DFT results

crystal	space group	case	functional	remark	result
transfer of one oxygen atom from HCHO* to the surface, leaving CH2*, on Mo(110) initially covered with 2.3 EtCp groups/nm²	-	lateral cell area: 1.75 nm²	RPBE//rev-vdW-DF2	any barrier to entering the layer is left out	TS energy vs. gas-phase reactant -0.71 eV
clean (110) surface of GaSb	-	neutral Se atom on Sb's site, lateral cell area of 1.58 nm²	RPBE//r²SCAN+rVV10	r2SCAN+rVV10 missed its lab check; may include the trapping of the dopant's carrier	surface segregation energy from the 6th atomic layer, negative if favorable -0.53 eV; segregation energy, 6th atomic layer → 2nd atomic layer (negative = favourable) -0.19 eV; total-energy difference E_3rd layer − E_6th layer 0.03 eV; E_seg, 6th → 4th layer (negative if favorable) -0.06 eV
amorphous In-Ga-O with In:Ga = 1:1	-	Ga atom (bonded to 4 O at 1.85 to 1.90 Å) (the higher in coupling of 2 such), defect-free, melt-quenched sample 7	r2SCAN	such values missed their lab check; a learned potential made the glass	⁷¹Ga quadrupolar coupling constant C_Q 15.4 MHz; electric-field-gradient (EFG) asymmetry η 0.32
InGaZnO4 (amorphous, low density, 4.75 g/cm³)	-	O vacancy holding one H (charge 0; as H on metal; the missing O was bonded to 2 In and 1 Ga; nearest metals Ga at 1.8 Å, In at 2.3 Å, Zn at 2.9 Å, In at 3.0 Å and Ga at 3.1 Å)	LAK on r²SCAN geometries	not checked against measurements; a learned potential made the glass; this form is never the stable one in HSE06	standard deviation of the full EPR spectrum due to In, Ga and H hyperfine splittings 754.1 mT; standard deviation of the complete electron paramagnetic resonance line shape from hyperfine coupling to all indium, gallium and hydrogen nuclei but the single largest contributor 19.8 mT; spin PR (fraction of the ~170-atom supercell) 0.020
clean (0001)-oriented ruthenium surface	-	one impact of a neutral 25 eV Ar atom, θ = 0°, trajectory passing 1.49 Å from one outermost Ru and 1.54 Å from a second outermost Ru, substrate at 0 K, snapshot at the projectile's peak force	r2SCAN	not checked against measurements; one trajectory, not a mean	system potential energy measured from that of the unperturbed target and the free projectile 16.02 eV
HfO2 (hafnium(IV) oxide)	Pca2_1	La-N pair (LaHf–NO), ground-state configuration in each charge state	DD-r²SCAN	not checked against measurements	relaxation volume (charge state +2, electron reservoir at the VBM) 15.3 Å3; ΔV_rel (q = +2, E_F = E_C) 19.0 Å3; dE_f/dε_∥ ((001) biaxial strain, tension positive, charge state +2, E_F = E_VBM) -214 meV/%; formation energy change per unit tensile strain under [100] uniaxial stress, q = +2, E_F at the valence band maximum -125 meV/%
SiH3CH3* dissociation to CH3* and SiH3* on the Si-terminated CoSi2(111) surface at a precoverage of 9.9 Cl nm⁻²	-	lateral cell area: 1.12 nm²	r²SCAN+rVV10//rev-vdW-DF2	the same calculation in rev-vdW-DF2 missed its lab check on clean surfaces' barriers; the layer has a lower arrangement that the search missed; the surface itself rearranges; may include a further rebuilding of the surface; no saddle, and the path may rise further	maximum energy along the proposed reaction path, relative to the gas-phase reactant 3.27 eV
(1,3-cyclohexadiene)(methylcyclopentadienyl)iridium adsorbed on bare Ir(111)	-	coverage 0.98 per nm², intact	r²SCAN+rVV10	partly dissociated, with a bond stretched by over 18%	largest Δr(Ir–C) upon adsorption 1.966 Å; largest change in C-C bond length on adsorption 0.078 Å; largest Δr(C–H) upon adsorption 0.016 Å